Calculated properties

Within DFT (r2SCAN), BeGd6I12 (R-3) is found to have a net moment of 0.00 μB per atom.
a chalcopyrite SnBeP2(110) slab was studied in DFT (r2SCAN), where its surface energy equals 1.00 J/m².
Within r2SCAN+rVV10, CdHgAsBr (Pmc2_1) is found to have a density-of-states mass of the electrons of 0.23 mₑ, a density-of-states mass of the holes of 0.92 mₑ, an electrons' least distance to the next band, among the states near their edge of 0.51 eV, an electron mass in the lightest direction of 0.16 mₑ, an electron mass in the heaviest direction of 0.35 mₑ and a distance from the electrons' edge to the other spin's of 0.00 eV.
Within r2SCAN+rVV10, Ta10Sb5As2Te (Pm) is found to have a bulk modulus of 122 GPa.